Calculations on B2 FeRh with DFT (PBEsol) yield a crystallographic density Dx of 10.12 g/cm³, a mean nearest-neighbour (NN) spacing of 2.567 Å, an a of 2.964 Å and a mean Fe-site bond distance (CN = 8) of 2.567 Å. Experiment gives FeRh (Pm-3m) a = 2.998 Å (cP2).
Calculations on Fe3Co2Pt in P4/mmm, no. 123 with DFT (PBEsol) yield a crystallographic density Dx of 11.30 g/cm³, a mean nearest-neighbour (NN) spacing of 2.456 Å, an a of 2.719 Å, a cell parameter along the c axis of 9.554 Å and a mean Pt-site bond distance (CN = 14) of 2.774 Å.